DFT results

Mo2S2SeTe [P3m1], -1.2% biaxial strain in the (0001) plane / LDA / theoretical band gap 0.47 eV
Ge2As2Te5 [P-3m1] / HSE06@PBE (remark: doubtful: the k-points may have missed a band edge, or a crossing of bands) / theoretical band gap 0.52 eV